Compound  Space group  Case  Theory  Remark  Result
the reaction CH3NH* → CH3N* + H* on Al/Cu-terminated η2-CuAl(001) (axes b < c < a)  -  -  RPBE//rev-vdW-DF2  not checked against measurements  reaction energy with each species adsorbed separately 0.74 eV
interstitial oxygen under the surface of ferromagnetic nickel(111)  -  O coverage 4.2 atoms/nm² (2 per cell), most weakly bound atom at its most stable site 2.15–4.3 Å below the surface, the rest staying adsorbed  rev-vdW-DF2  this method missed its lab check on pure metals  ΔE vs. O(ads) 2.69 eV
product complex of the gas-phase reaction Hf(CH3O)(MeCp)2(CH3) + SiH(NH2)3 → HfH(CH3O)(MeCp)(CH3) + Si(NH2)3(cyclo[C(CH3)CHCHCHCH])  -  singlet; second reactant: a molecular model of a hydride on nitride; surface modeled: silicon nitride  ωB97X-D3(BJ)  -  distance between the Hf and C atoms whose bond is broken in the reaction 4.47 Å; Mayer bond order of the Hf–C bond broken in the reaction 0.00; distance between the Si and H atoms whose bond is broken in the reaction 3.00 Å; Mayer bond order of the Si–H bond broken in the reaction 0.00; r_Hf–H (bond formed during the reaction) 1.91 Å; Hf–H Mayer BO (bond made in the reaction) 0.95
a-In–Ga–Zn–O with cation ratio In:Ga:Zn = 10:1:1  -  O atom (bonded to 3 In and 1 Zn; 3.21 Å from the defect) at an O vacancy (charge 0; the missing O was bonded to 3 In and 1 Zn; nearest metals In at 2.1 Å, In at 2.1 Å, Zn at 2.6 Å, In at 2.9 Å and Zn at 3.7 Å)  LAK on r²SCAN geometries  such values missed their lab check; a learned potential made the glass  ¹⁷O NMR quadrupolar coupling parameter C_Q 3.12 MHz
a-In–Ga–Zn–O with cation ratio In:Ga:Zn = 2:1:2  -  Zn atom (bonded to 4 O at 1.92 to 2.06 Å), no defects, quench #5  HSE06 on r²SCAN geometries  such values missed their lab check; a learned potential made the glass  ⁶⁷Zn quadrupole coupling C_Q (eQV_zz/h) -21.1 MHz
diamond cubic Si  Fd-3m  Au on Si's site next to interstitial Cr, net spin 3 μB at charge 0 and 4 μB at charge -1  r²SCAN  one charge would lose its carrier to a band; this method missed its lab check  charge-state transition level (0/−) referenced to the VBM 0.83 eV; charge-state transition level (0/−) under the CBM -0.06 eV
the aqueous cleavage of the Ge-H bond of Ge(SiH3)3-H (a cluster model of SiGe) by water (helped by H3PO4)  -  3 further explicit waters, etchant at 1 mol/L, direct path with no adduct  LC-ωPBE-D3(BJ)/SMD//B3LYP-D4  this method missed its lab check  Gibbs free energy of association of the separated reactants into the reactant complex at 25 °C 31.4 kJ mol⁻¹; Gibbs energy of the activated complex minus that of the isolated reactants at 25 °C (Ge–O formation and Ge–H rupture with transfer of hydrogen) 152.6 kJ mol⁻¹; Gibbs free energy change from the separated reactants to the product complex at 25 °C 42.2 kJ mol⁻¹
clean GaAs(111)A-2×2  -  reaction AsH2C(CH3)3(g) → AsHC(CH3)3* + H* (dissociative adsorption; AsHC(CH3)3 goes to the Ga atom and H to the As atom) at two bonded surface atoms (bare Ga and bare As), 1.66 nm² cell  rev-vdW-DF2//r²SCAN+rVV10  not checked against measurements  adsorption energy before reaction (negative if bound) -0.60 eV; ΔE_rxn from the separated reactants to the product -0.39 eV
restructured amorphous SiO2 surface bearing free OH groups following uptake of 2.8 HCl per nm²  -  removal of one surface atom as H2O(g), A = 1.45 nm² per surface cell  r²SCAN+rVV10  not checked against measurements; a rebuilt layer, which a real surface needn't reach; an upper bound; one patch of a glass that a learned potential made  lowest-energy removal cost among the sites examined, any ligands taken off the surface 0.89 eV
HfZrO4  #7  hydrogen-carbon pair (H_i–C_O), 2Hf+2Zr-coordinated O site (mean 2.19 Å), net spin polarization 1 μB in the -2 charge state and 0 μB in the -3 charge state, -2 state taken in its metastable configuration  r²SCAN  one charge is never the lowest (negative U); such barriers missed their lab check, and real ones can be far lower  classical activation energy for electron capture at charge -2, from the CC diagram 0.47 eV; Marcus electron-capture barrier, q = -2 0.48 eV
amorphous In-Ga oxide (In:Ga = 1:1)  -  O atom (bonded to 2 In and 1 Ga at 1.84 to 2.06 Å), defect-free, quenched sample 5  r²SCAN  such values missed their lab check; a learned potential made the glass  ¹⁷O NMR quadrupolar coupling parameter C_Q 5.10 MHz; asymmetry parameter of the nuclear quadrupole interaction 0.24
gaseous CoCp(NH3)  -  name: ammine(cyclopentadienyl)cobalt  CCSD(T)//ωB97X-D3(BJ)  not checked against measurements  vertical ionisation energy (VIE) 5.86 eV; first adiabatic ionization energy 5.91 eV
H-passivated Ge(100)-(2×1), each dimer atom bonded to one H  -  reaction Ge-H* + ZrCp(NMe2)3 → Ge-NMe2* + ZrH(C5H5)(NMe2)2 (ligand's swap with surface hydrogen), lateral cell area of 1.28 nm²  RPBE//r²SCAN+rVV10  not checked against measurements; a lower path may exist  activation energy from the adsorbed state 1.84 eV; ΔETS with reactants at infinite separation as reference 2.40 eV; Ea,rev (from adsorbed products) 0.14 eV; overall activation energy, largest rise from any state to a later one, with desorption included 2.40 eV
otherwise bare β2(2×4)-reconstructed InAs(001) surface  -  reaction Cl* + H* → HCl(g) (recombinative desorption) at a threefold atom at the trench's edge and the dimer atom that it bears (In-Cl and As-H), lateral cell area of 2.96 nm²  transition-state theory on HSE06-D3(BJ)//r²SCAN+rVV10  r2SCAN+rVV10 missed its lab check on barriers; the products lie above the transition state  base-10 logarithm of the barrier-crossing rate constant in s⁻¹ at 400 °C 4.8; base-10 logarithm of the barrier-crossing rate constant in s⁻¹ at 550 °C 6.3; base-10 logarithm of the barrier-crossing rate constant in s⁻¹ at 700 °C 7.3
C-for-O substitution with extra H near the interface of a-SiO2 capping a-InGaZnO4 (model 2)  -  1.7 Å from interface 1 on the amorphous SiO2 side  TASK  one site in one model; the passivant doesn't stay bonded at the defect; includes a wider rearrangement of the stack; an unsure charge correction; the same calculation in HSE06 missed its lab check  defect level (+4/+1) above EV of a-InGaZnO4 0.53 eV
NiSi2  Fm-3m  H trapped at a vacancy of Ni  RPBE on rescaled r²SCAN geometries  not checked against measurements  log10 of the vacancy-to-host-atom ratio at which half of the hydrogen is trapped at 100 °C -10.0; log10 of the vacancy-to-host-atom ratio at which half of the hydrogen is trapped at 400 °C -5.6; log10 of the vacancy-to-host-atom ratio at which half of the hydrogen is trapped at 800 °C -3.6
HfO2/SiO2 on Si0.75Ge0.25(001) strained to Si  -  O atom (bonded to 2 Si at 1.61 to 1.64 Å with an angle of 128°; 3.8 Å from the defect's centre; 0.9 Å into the amorphous SiO2 from the Si0.75Ge0.25/SiO2 interface at the channel's upper face) at P on Si's site with added H (charge 0; 1.9 Å into the Si0.75Ge0.25 from the Si0.75Ge0.25/SiO2 interface at the channel's upper face) in a stack  r²SCAN ΔSCF on HSE06 geometries  atoms' shifts narrowly missed their lab check; one small model of the interface; the alloy is an ordered stand-in  O 1s core-level shift (CLS) referenced to the mean binding energy within the a-SiO2 on the channel's upper side in the absence of the defect -0.80 eV
Ta4N5  #87  fluorine interstitial, in equilibrium with F2 at 1 bar, compound phases excluded  r²SCAN+rVV10 on rescaled r²SCAN geometries  not checked against measurements  log₁₀ ceq (dissolved F atoms per host atom, T = 100 °C) -3.2; log₁₀ ceq (dissolved F atoms per host atom, T = 400 °C) -3.8; log₁₀ ceq (dissolved F atoms per host atom, T = 800 °C) -4.0
wurtzite AlN with Zn replacing Al at the 180° domain wall on (10-10)  -  inversion boundary IDB* with zigzag structure, defect with q = -1, periodic wall area 185 Å² per defect  r²SCAN+rVV10  not checked against measurements; uncorrected for its images' field, which can attract the wall  binding energy of the defect to the domain wall, positive for attraction 0.049 eV; magnitude of ΔE between the domains on either side of the wall 0.000 eV
hydroxylated m-ZrO2(001) slab with 7.5 bridge-bonded OH per nm² of surface  -  C atom (in C6H18HfN3; bonded to 3 H and N; one of 6 alike) of the adsorbed product of the step O-H* + Hf(NMe2)4 → O-Hf(NMe2)3* + HNMe2, surface coverage 0.93 nm⁻²  r²SCAN ΔSCF on r²SCAN+rVV10 geometries  its lab check passed, but had no case like this; the product may have lower forms  C 1s core ionization energy (relative to the vacuum level of the surface with no adsorbate, calibrated using one experimental peak) 290.32 eV
amorphous In-Zn-O with In:Zn = 5:1  -  In atom (bonded to 5 O; 3.63 Å from the defect) at interstitial H (charge -1; as H on metal; nearest metals In at 1.8 Å, In at 2.3 Å, In at 2.5 Å, In at 3.1 Å and In at 3.1 Å)  HSE06 on r²SCAN geometries  such values missed their lab check, which had only other elements; a learned potential made the glass; usually not the lowest form at this charge; includes a lasting rearrangement of the glass  ¹¹⁵In quadrupolar coupling constant C_Q -191 MHz
2H-MoS2 (P63/mmc) with Tc on 4.17% of the Mo sites (7.7×10²⁰ cm⁻³)  -  bulk layered crystal, periodic array of neutral dopants, at the undoped r2SCAN+rVV10 lattice, site symmetry mm2, no spin-orbit coupling  TASK on r²SCAN+rVV10 geometries  not checked against measurements; another form is close in energy, and other methods may prefer it  proportion of the CBM wavefunction residing on Tc 2.5 %; conduction band edge spin splitting (minority minus majority) 0.003 eV
β-Ga2O3  C2/m  Fe on Ga's site next to Zr on Ga's site, charge +1, spin 5/2, on the Ga site with 6 O at a mean 2.00 Å and the Ga site with 6 O at a mean 2.00 Å, about C1 symmetry, nucleus: O with 2 Ga at 1.84 to 1.95 Å and 1 Fe at 1.92 Å, 1.92 Å from the atom with the most spin  r²SCAN on HSE06 geometries  in a test radical the isotropic part was over 25% off the all-electron value  ¹⁷O isotropic hyperfine coupling constant -16.4 MHz; electron–nuclear dipolar coupling constant T for ¹⁷O (A∥ = A_iso + 2T) -2.60 MHz
S absorbed interstitially just under the (110) surface of Rh  -  areal sulfur concentration 1.6 nm⁻², lowest-energy configuration with the atom 2.15–4.3 Å below the surface  rev-vdW-DF2  this method missed its lab check on pure metals; metastable, as a structure with a displaced host atom lies lower  absorption energy (S referenced to gas-phase H2S − H2, negative = exothermic) 2.16 eV; ΔE vs. S(ads) 4.63 eV
wurtzite GaN  -  lithium-beryllium pair (Li_i–Be_Ga), charge 0, atom: N with 1 Be at 1.70 Å and 3 Ga at 1.94 to 1.95 Å, 1.7 Å from the defect  r²SCAN  -  ground-state Bader charge of N -1.78 e; Bader charge difference Δq of N (defective minus pristine crystal) -0.17 e
the gas-phase protolysis WH3Cl2 + H2 → WH4Cl + HCl  -  -  collision-limit rate theory on r²SCAN-D4//ωB97X-D3(BJ)  the same calculation in ωB97M-V missed its lab check on rates; no saddle was found, and the real rate may be far lower; a second search found a slower path, over a saddle; strong spin-orbit coupling is left out  log10 of an upper bound on the high-pressure-limit rate coefficient in cm³ molecule⁻¹ s⁻¹ at 100 °C -28.7; log10 of an upper bound on the high-pressure-limit rate coefficient in cm³ molecule⁻¹ s⁻¹ at 200 °C -24.2; log10 of an upper bound on the high-pressure-limit rate coefficient in cm³ molecule⁻¹ s⁻¹ at 300 °C -21.3; log10 of an upper bound on the high-pressure-limit rate coefficient in cm³ molecule⁻¹ s⁻¹ at 400 °C -19.3
OsAl  #221  vacancy-mediated migration of lithium, replacing osmium, with an osmium-site vacancy as its partner  RPBE on r²SCAN geometries  the same calculation in r2SCAN missed its lab check; an upper bound  diffusion activation energy at constant vacancy concentration 2.51 eV
amorphous In-Zn-O with In:Zn = 2:1  -  In atom (bonded to 5 O; to 4 O without the defect; 3.88 Å from the defect) at an O vacancy (charge +2; the missing O was bonded to 2 In and 1 Zn; nearest metals Zn at 1.5 Å, In at 2.1 Å, Zn at 2.7 Å, In at 2.9 Å and Zn at 3.1 Å)  HSE06 on r²SCAN geometries  such values missed their lab check, which had only other elements; a learned potential made the glass  ¹¹⁵In quadrupolar coupling constant C_Q -382 MHz
Al_Si at the coincidence-site-lattice interface between Si-terminated NiSi2(111) and N-terminated TiN(111)  -  substituting for Si 1.3 Å from the interface plane, one solute atom per 0.88 nm², matched at 7:12 surface cells, rotated by 10.9°, TiN strained by -2.8% and -2.8%  r²SCAN  not checked against measurements; an idealized interface, with no sites tried inside the TiN  E_seg relative to a substitutional site in bulk NiSi2 (negative if bound) 0.28 eV
SiC  #216  Si_i at the 90° C-core Shockley partial, Burgers vector 1/6⟨112⟩, line along ⟨110⟩, glide plane (111), core structure: glide set, with the double-period reconstruction, one defect per 12.3 Å of line  HSE06 on r²SCAN geometries  not checked against measurements; an electronic state is unsure  +2/0 charge-state transition energy in the bulk crystal, away from the dislocation, referenced to the bulk valence band edge 1.85 eV
vitreous SrTiO3  -  reaction Ti-O + H2 → Ti-H + H-O of one molecule with one Ti-O bond, min. found across such bonds  r²SCAN on r²SCAN+rVV10 geometries  the same calculation in r2SCAN+rVV10 missed its lab check on reaction energies; a learned potential made the glass; the search is unsure in glasses with a metal; reducing the cations instead may be far more favourable; the attacked bond doesn't fully break  energy change on reaction, starting from the free gas and the gas-free glass (negative when favoured) 0.22 eV
formation of SiH* and hfac* from SiHOC(CF3)(CHC(CF3)(O))* on the (100) facet of Ir  -  hfac: hexafluoroacetylacetonate  r²SCAN+rVV10//rev-vdW-DF2  not checked against measurements  reaction energy with each species adsorbed separately -0.81 eV